* Ti6MnIr5 in Cmmm: DFT-r2SCAN magnitude of the spin contribution to the manganese magnetic moment in the presence of SOC 0.98 Bohr magnetons
* AuBiMg4 in P4/mmm: DFT-r2SCAN magnitude of the Bi quadrupole coupling constant 169 MHz, highest Bi NQR frequency 28.2 MHz
* Ba4SnAs4 in P42/nmc: r2SCAN+rVV10 electron effective mass m* 0.73 m_e
* AsO6TeTl in P312: DFT-r2SCAN main component Vzz of the EFG tensor at Tl -11.4 ×10²¹ V/m², electric field gradient asymmetry η at the thallium nucleus 0.00, main component Vzz of the EFG tensor at As 1.26 ×10²¹ V/m², electric field gradient asymmetry η at the arsenic nucleus 0.00, magnitude of the As quadrupole coupling constant 9.48 MHz, highest As NQR frequency 4.74 MHz
* C13H9MnNO5 in Imma: DFT-HSE06 calculated minimum direct band gap 2.95 eV
* CaNiRhSi2 in I-4m2: DFT-r2SCAN Im ε_inter at ħω = 3 eV 10, Im ε_inter at ħω = 5 eV 4.7
* VPS4 in P-1: r2SCAN+rVV10 ⟨q_Bader⟩(V) 1.51 e, ⟨q_Bader⟩(P) 1.58 e, ⟨q_Bader⟩(S) -0.77 e
* CaN4PmRe in P21/m: DFT-r2SCAN atomic volume 19 Å3/atom